Computed values

Task: estimate the CHGNet 0.3.0 (machine-learned potential) result for Tl2CrFCl3 in Immm, No. 71 (remark: without LO-TO splitting).
Answer: maximum zone-center phonon frequency (no LO-TO splitting) 230 cm^-1